Computed values

Formula & Space group & Case & Theory & Remark & Calculated bandgap energy [eV] & observed \\
\hline
HfFeAg$_{4}$ & No. 216 & - & DFT-HSE06 & - & 0.00 & - \\
VIrNiSi$_{3}$ & No. 160 & - & rMS-RPBEl & - & 0.26 & - \\
Cu$_{2}$As$_{2}$SeS & No. 26 & (1,1) superlattice & DFT-HSE06 & doubtful & 0.44 & - \\
Hg4SrAs2 & R-3m & - & DFT-HSE06 & - & 0.00 & - \\
Fe$_{6}$AlCd & No. 115 & (2,2) superlattice & PBEsol+DMFT & - & 0.00 & - \\
Mo$_{3}$Cd & No. 223 & - & DFT-HSE06 & - & 0.00 & - \\
Sr$_{2}$Fe$_{2}$As$_{2}$N & No. 12 & - & DFT-HSE06 & - & 0.00 & - \\
HfAuIn & No. 216 & - & DFT-HSE06 & - & 0.62 & - \\
CaTlSCl & - & two-dimensional crystal, two monolayers in the same orientation, thallium above calcium & DFT-HSE06 & - & 1.52 & - \\
Ti$_{4}$Fe$_{2}$IrRh & No. 123 & (1,1) superlattice & WC & - & 0.00 & - \\
barium disilicide & No. 191 & - & AM05 & - & 0.00 & BaSi2 (Pnma): band gap 1.3 eV \\
CsSrSb & No. 129 & - & DD-r2SCANH & - & 2.39 & - \\
V$_{2}$CrAl & No. 131 & - & vdW-DF-cx & - & 0.00 & - \\
Te2Se & - & sheet, two layers, turned 180°, Te over Se & r2SCAN+D3(BJ) & - & 0.39 & - \\
CsRbC$_{2}$N$_{2}$ & No. 6 & (1,1) superlattice & DFT-r2SCAN & - & 5.16 & - \\
molybdenum dinitride & No. 187 & - & optB86b-vdW & - & 1.02 & - \\
HfZrI$_{4}$Cl$_{2}$ & No. 6 & (2,2) superlattice & HSE06+D3(BJ) & doubtful: the cells may differ in a second way, such as a distortion that only some of them made, so their differences needn't come from the stated change & 0.59 & - \\
ordered CuAl0.5In0.5Br4 & C2 & 1 + 1 superlattice & GW (G₀W₀@r2SCAN) & - & 3.26 & - \\
YbNiPtAs2 & Cmme & 1 + 1 superlattice & DFT-PBEsol & - & 0.00 & - \\
CaRhSiN & No. 129 & - & DFT-r2SCAN & - & 0.00 & - \\
ScGaGeTe & No. 10 & (1,1) superlattice & DFT (LDA) & - & 0.00 & - \\
Pb$_{2}$HfZrO$_{6}$ & No. 38 & (1,1) superlattice & HSE06@PBE & - & 3.67 & - \\
tetragonal zirconium oxide & - & - & DFT-HSE06 & doubtful & 5.74 & band gap 5.8 eV (tetragonal) \\
Hf$_{2}$CoSb & No. 11 & - & DFT-r2SCAN & - & 0.00 & - \\